When CdGaSbTe (R3m) (at 300 K) is calculated with r2SCAN+rVV10, the grain-interior phonon thermal conductivity parallel to a at 100 nm grain size is 4.3 W m⁻¹ K⁻¹, the single-grain lattice thermal conductivity κ_l (b axis, 100 nm grain) is 4.3 W m⁻¹ K⁻¹ and the single-grain lattice thermal conductivity κ_l (c axis, 100 nm grain) is 3.0 W m⁻¹ K⁻¹.